Calculated properties

crystal & space group & case & functional & remark & energy relative to the Cm order with 42% unlike pairs [meV/atom] \\
\hline
MoSSe3Te2W2 & P1 & P1 order with 46% unlike pairs & M06-SX & doubtful: it includes the strain energy of another functional's geometry & 5.212 \\
AlAs5B2Ga2 & Cm & - & DFT (PBEsol) & - & -4.878 \\